Calculated properties

4Hc-tantalum diselenide [P6₃mc], Se-site C (C_Se) (site 1 of 4), sublattice concentration 1/24
functional: r2SCAN+D3(BJ)
lattice parameter a: 3.449 angstrom
unit-cell edge length c: 25.51 angstrom
⟨d⟩ from the doped site to its 3 NNs: 2.082 angstrom
atomic volume change ΔΩ/Ω0: -0.447 %

ZrAu₂Ga [Fm3̄m], (110)-oriented surface, d_slab = 11.6 Å
functional: r2SCAN+rVV10+SOC
remark: doubtful: it includes the strain energy of another functional's geometry
surface energy per unit area: 1.44 J/m^2

Ba₂LaTaO₆ [C2/m], O-site Cl (Cl_O) (4-fold site), sublattice concentration 1/24
functional: HSE
calculated largest energy gap near the Fermi level: 4.899 eV
calculated energy separation between the highest filled and lowest empty states: 0.000 eV

magnesium aluminate spinel [Fd3̄m], Al-site Pd (Pd_Al), sublattice concentration 1/16
functional: TASK
M_tot per cell: 0.994 μ_B
largest atomic spin magnetic moment: 0.592 μ_B